gaseous AlH(SiH3), name: hydrido(silyl)aluminium | ωB97M-V//ωB97X-D3(BJ) | ΔE_relax (cation, neutral geometry → cation geometry) -0.86 eV | ΔE_relax (anion, neutral geometry → anion geometry) -0.47 eV
dissociation of adsorbed PF₃ into adsorbed PF₂ and F on Rh(211) | rev-vdW-DF2 (remark: not checked against measurements) | reaction energy for separately adsorbed reactants and products -0.12 eV
wurtzite ZnO, relaxed to zero stress, P63mc symmetry | r2SCAN+rVV10 (remark: not checked against measurements; the wurtzite cell's phonons weren't tested) | shortest unit-cell edge 3.227 Å | second-longest lattice constant 3.229 Å | longest lattice parameter 5.207 Å | formula-unit volume 23.50 Å3 | largest displacement magnitude u_max from ideal positions 1.23 Å
alpha-quartz SiO2 in P3221, C on O's site, net spin 1 μB at charge +1 and 2 μB at charge 0, in a metastable form at charge +1 | hybrid DFT (HSE06) (remark: one charge is never the lowest (negative U); such energies were too low in their lab check) | photon energy of vertical emission on electron capture at charge +1, if radiative 5.15 eV | vertical defect-to-conduction-band transition energy, initial charge 0 7.49 eV | Eem for hole capture at q = 0 (vertical, if radiative) 0.33 eV | vertical photoionisation energy for hole release from charge state +1 2.67 eV
gas-phase dissociative electron attachment e⁻ + SiMeI → SiMe + I⁻ | B2GP-PLYP-D3(BJ)//ωB97X-D3(BJ) (remark: not checked against measurements) | thermochemical threshold at 0 K 0.15 eV
OH⁻-induced splitting of Si(OH)₂F-OSi(OH)₃ (SiO₂ model cluster) at its Si–O bond under aqueous conditions, 6 extra explicit H2O, [etchant] = 1 M, associative pathway | r2SCAN-D4/SMD//B3LYP-D4 (remark: this method missed its lab check) | Gibbs energy change ΔG for forming the prereaction complex from the separated reactants at 25 °C -47.2 kJ/mol | Gibbs free energy difference ΔG at 25 °C of transition state 1 (Si-O formation accompanied by H transfer) with respect to the sum of the isolated reactants -22.5 kJ/mol | ΔG of the adduct intermediate with respect to the separate reactants at 25 °C -43.2 kJ/mol | Gibbs free energy of TS2 (Si–O bond cleavage) relative to the separated reactants at 25 °C -2.4 kJ/mol | Gibbs free energy change from the separated reactants to the product complex at 25 °C -42.2 kJ/mol
monoclinic HfO2 in P21/c, Mg on Hf's site, charge -2, atom: Hf with 7 O at 2.00 to 2.30 Å, 3.2 Å from the defect | DFT (r2SCAN) | ground-state partial charge on hafnium from Bader analysis 2.63 e | Hf Bader charge variation ΔQ with respect to the perfect lattice -0.02 e
amorphous Si₃N₄ surface with 4.3 NH₂ nm⁻² and 4.3 NH nm⁻², bis(2,4-dimethylpentadienyl)ruthenium adsorbed on a full inhibitor layer of acetylacetone (enol) (bound by Hacac + NH2* → C5H7O2* + NH3; 3.4 per nm²), less one molecule per cell,, surface cell area 1.16 nm² | transition-state theory on ωB97M-V//r2SCAN+rVV10 (remark: not checked against measurements; one patch of a glass that a learned potential made; the slab has a lower form; with estimated vibrations) | Arrhenius E_des for intact molecular desorption at 250 °C 0.86 eV | log10 of the molecular desorption rate constant in s⁻¹ at 150 °C 8.7 | log10 of the molecular desorption rate constant in s⁻¹ at 250 °C 10.7 | log10 of the molecular desorption rate constant in s⁻¹ at 350 °C 12.0
antipolar o-Hf₀.₅Zr₀.₅O₂ (Pbca) with 6.25% Zn cation substitution compensated by 3.12% vacancies on the O sublattice, zero stress, one Hf₁₅Zr₁₅Zn₂O₆₂ special quasirandom structure (SQS) | DFT (r2SCAN) (remark: not checked against measurements) | total energy difference with respect to the polar Pca2_1 polymorph -6.7 meV per formula unit
Si₀.₅Ge₀.₅(100) with 3.3 O atoms per nm² adsorbed onto its 2×1 phase of doubly H-occupied dimers (one H on each atom), removal of one surface atom as SiO(g), 1.23 nm² supercell | HSE06//r2SCAN+rVV10 (remark: not checked against measurements; a rebuilt layer, which a real surface needn't reach; an upper bound; one random arrangement of the alloy) | removal energy at the easiest site found, with any ligands taken from the surface 4.01 eV
an isolated pair of neutral Na and Pt atoms, lowest electronic state found | scalar-relativistic r2SCAN | ε_HOMO(R = 0.25 Å) -3.38 eV | ε_HOMO(R = 0.3 Å) -2.14 eV | ε_HOMO(R = 0.35 Å) -2.75 eV | ε_HOMO(R = 0.4 Å) -3.10 eV | ε_HOMO(R = 0.45 Å) -4.50 eV | ε_HOMO(R = 0.5 Å) -4.94 eV
lone tungsten adatom on suspended monolayer 1H-MoSe₂ with one oxygen dopant replacing an Se atom of the upper face, adatom arriving from the upper side, at its relaxed position, 81-atom periodic layer | HSE06+rVV10 on r2SCAN+rVV10 geometries | HOMO energy relative to the vacuum level on the atom's side -4.95 eV | bottom empty electronic level, measured from the vacuum level on the side where the atom sits -4.02 eV